Computed values

formula & symmetry & system & method & remark & static relative permittivity \\
\hline
tetragonal cesium aluminum chloride (Cs₂AlCl₅) & P4/mmm, tetragonal & - & GGA-PBEsol & - & 16.4 \\
rhombohedral ordered Mg₀.₅Cd₀.₅O & R3m, rhombohedral & - & GGA-PBEsol & doubtful & 8.7 \\
tetragonal cesium lithium zinc oxide (CsLiZnO₂) & I-4m2, tetragonal & - & r²SCAN+D3(BJ)-ATM & - & 12.3 \\
ZnHOF & R3m & started as Cm & GGA-PBEsol & - & 7.8 \\
KBiSSe & R3m & - & GGA-PBEsol & - & 32.3 \\
LaInCN2O2 & P3m1 & - & r²SCAN & - & 17.0 \\
NaLaTe2 & R-3m & - & r²SCAN & - & 14.3 \\
tetragonal NaPtPS₄ & I4/mcm, tetragonal & under an applied pressure of 0.5 GPa & GGA-PBEsol & - & 8.1 \\